TiSn3S6Se2 (C2, #5) by r2SCAN meta-GGA -> cell parameter a 12.62 Å, cell parameter along the b axis 7.394 Å, cell parameter along the c axis 7.391 Å, density 4.392 g/cm^3, average nearest-neighbour interatomic distance 2.519 Å, ∠(a, c) of the conventional cell 124.2 degrees
BeRuSi (I4mm, #107) by DFT (PBEsol) (remark: without LO-TO splitting) -> highest phonon wavenumber at q = 0 (without LO–TO splitting) 556 cm-1
CsAuHgSe2 (Cmme) by DFT (PBEsol) -> bulk modulus B_0 18 GPa
W2CoRh (P1, #1) by r2SCAN meta-GGA -> density of states N(E) averaged over approximately E_F ± 0.4 eV 0.815 states/eV per atom
HfZrSnTe6 (P3m1), -0.8% biaxial strain in the (11-20) plane by rev-vdW-DF2 -> volume 30.5 Å3/atom
V5Ir (Cmmm, #65) by r2SCAN meta-GGA -> cell parameter a 4.302 Å, cell parameter along the b axis 12.53 Å, cell parameter along the c axis 2.958 Å, density 9.309 g/cm^3, average nearest-neighbour interatomic distance 2.543 Å, minimum first-shell distance around V 2.527 Å
Al4P2AsSb (P3m1) by optPBE-vdW -> Debye temperature Θ_D from the average sound velocity 398.1 K
Mg2Ag3Cd3 (P-6m2, #187), +0.8% uniaxial deformation along [1-100] by DFT (PBEsol) -> volume 18.5 Å3/atom
FeAu5Ag2 (I4/mmm, #139) by SevenNet-0 (machine-learned potential) (remark: without LO-TO splitting) -> highest phonon wavenumber at q = 0 (without LO–TO splitting) 134 cm-1
NbRh2Al (Fm-3m, #225) by PET-OMAD-S (machine-learned potential) -> formation energy from the elements -0.65 eV/atom
TaW3 (Immm, #71), (100) plane strained biaxially by -1.5% by LAK -> density of states N(E) averaged over approximately E_F ± 0.2 eV 0.330 states/eV per atom, avg. Fermi velocity v_F 8.040 10⁵ m/s
Mg4Sn4TeSSe6 (Cm, #8) by MACE-MPA-0 (machine-learned potential) -> lowest zone-centre optic mode frequency (negative when imaginary) 26.40 cm-1
Ba6Ni5O15 (R32, #155) by HSEsol -> net magnetization 0.08 μB per atom
BaAu2Ge (P63/mmc, #194) by r2SCAN meta-GGA -> density 9.665 g/cm^3, average nearest-neighbour interatomic distance 2.911 Å, cell parameter a 4.604 Å, cell parameter along the c axis 11.30 Å, mean Au-site bond distance (CN = 6) 2.848 Å
Mn4SnSe8 (R-3m, #166), moments aligned ferromagnetically by r2SCAN meta-GGA -> density of states N(E) averaged over approximately E_F ± 0.4 eV 0.351 states/eV per atom, DOS spin polarization near E_F 88.72 %, largest atomic spin magnetic moment 4.097 μB
3R-NbS2 by rVV10 -> density of states N(E) averaged over approximately E_F ± 0.2 eV 0.995 states/eV per atom, avg. Fermi velocity v_F 2.064 10⁵ m/s, G_Hill 24.88 GPa, modulus of elasticity (Hill average) 64.28 GPa, elastic stiffness constant C11 166.0 GPa, elastic stiffness constant C12 62.63 GPa